Computed values

GGA-PBE run on Ta2Nb2AsBi3 (#5) (remark: doubtful: it includes the strain energy of another functional's geometry) finished: heat of formation = 0.32 eV atom⁻¹
WC run on Ba2ZrSnO6 (P4/mmm) finished: heat of formation = -2.95 eV atom⁻¹
r²SCAN run on VHfCN (#119) finished: heat of formation = -1.17 eV atom⁻¹
GGA-PBE run on ordered Sn0.5Ge1.5Hf (#119) finished: heat of formation = 0.29 eV atom⁻¹
r²SCAN run on In4P2BiSb (Cm) finished: heat of formation = -0.19 eV atom⁻¹
GGA-PBE run on ordered Ga0.5Al0.5N (#8) finished: heat of formation = -0.90 eV atom⁻¹
SevenNet-l3i5 (machine-learned potential) run on MgHg2SnO5 (#156) (remark: doubtful: it includes the strain energy of another functional's geometry) finished: heat of formation = -0.92 eV atom⁻¹
GGA-PBEsol run on La2AgCuSb4 (#115) finished: heat of formation = -0.71 eV atom⁻¹
RPBE run on RuCo (#221) (remark: doubtful: it includes the strain energy of another functional's geometry) finished: heat of formation = 0.36 eV atom⁻¹
GGA-PBE run on ordered Hf0.5Zr0.5N (#99) (remark: doubtful: it includes the strain energy of another functional's geometry) finished: heat of formation = -1.95 eV atom⁻¹
GGA-PBEsol run on Sr2HfTiO6 (#87) finished: heat of formation = -3.33 eV atom⁻¹
PET-OMAD-S (machine-learned potential) run on Ta2V2CN3 (#187) finished: heat of formation = -1.00 eV atom⁻¹
r²SCAN run on Mg2Co3Fe3C2 (#115) finished: heat of formation = 0.08 eV atom⁻¹
GGA-PBEsol run on CdHg2Zn3Te6 (Cm) finished: heat of formation = -0.29 eV atom⁻¹
PET-MAD-S 1.6 (machine-learned potential) run on ordered Na0.75Rb0.25F (#65) finished: heat of formation = -2.86 eV atom⁻¹
PW91 run on Sc2NbVAl4Sb4 (C222) (remark: doubtful: it includes the strain energy of another functional's geometry) finished: heat of formation = -0.23 eV atom⁻¹
MACE-MPA-0+D3(BJ) (machine-learned potential) run on MgSiO3 (Ibam) finished: heat of formation = -2.97 eV atom⁻¹; vs lab value: MgSiO3 (phase not stated): formation enthalpy -370.2 kcal/mol (298 K)
PBE+D3(BJ) run on bismuth disulfide (#164) (remark: doubtful: it relaxed to a cell whose proportions differ from the given one's by over 8%) finished: heat of formation = -0.21 eV atom⁻¹
GGA-PBEsol run on Pb2FeNbO6 (#123) finished: heat of formation = -1.78 eV atom⁻¹
AM05 run on NiAs-type magnesium sulphide (#194) finished: heat of formation = -1.36 eV atom⁻¹; vs lab value: MgS (Fm-3m): formation enthalpy -346 kJ/mol (298.15 K)
MACE-MPA-0 (machine-learned potential) run on BaSeS (Cc) finished: heat of formation = -1.38 eV atom⁻¹
LDA run on Fe2Co2Ni (#160) (remark: doubtful: it includes the strain energy of another functional's geometry) finished: heat of formation = 0.08 eV atom⁻¹
PBEsol+D3(BJ) run on In3GaAl2P6 (#156) (remark: doubtful: it includes the strain energy of another functional's geometry) finished: heat of formation = -0.27 eV atom⁻¹
PET-OMat-S (machine-learned potential) run on KVSe2 (#160) finished: heat of formation = -0.87 eV atom⁻¹
SevenNet-l3i5 (machine-learned potential) run on CSi11 (P3m1) finished: heat of formation = 0.17 eV atom⁻¹
RPBE run on Ga2AlSb3 (#186) (remark: doubtful: it includes the strain energy of another functional's geometry) finished: heat of formation = -0.18 eV atom⁻¹
PBE+D3(BJ) run on InCuO (C2/c) finished: heat of formation = -0.38 eV atom⁻¹
r²SCAN run on CdAlS2Cl (#10) (remark: doubtful: it includes the strain energy of another functional's geometry) finished: heat of formation = -0.94 eV atom⁻¹
rSCAN run on BaLu2Ti (#187) (remark: doubtful: it includes the strain energy of another functional's geometry) finished: heat of formation = 0.38 eV atom⁻¹
GGA-PBEsol run on wolframite indium tantalate finished: heat of formation = -2.44 eV atom⁻¹
PW91 run on Pb2RuNbO6 (#123) (remark: doubtful: it includes the strain energy of another functional's geometry) finished: heat of formation = -1.66 eV atom⁻¹
r²SCAN run on LaBi3 (Pm-3m) finished: heat of formation = -0.60 eV atom⁻¹